formula & symmetry & method & result \\
\hline
SrCaZn2Bi4 intermetallic & I4mm, tetragonal & r²SCAN+rVV10 & ratio of absorption cross-section to particle volume for a small sphere suspended in water at wavelengths of 400 to 700 nm 8.7 μm²/μm³; ratio of absorption cross-section to particle volume for a small sphere suspended in water at wavelengths of 700 to 1350 nm 8.5 μm²/μm³ \\
potassium cobalt fluoride (K2Co3F8) & C2/m, monoclinic & r²SCAN+U & effective density of states for holes at T = 300 K 7.3e+20 cm⁻³; spacing between the uppermost valence band and the next one of like spin 0.01 eV; energy separation between the spin-up and spin-down valence-band maxima 0.68 eV \\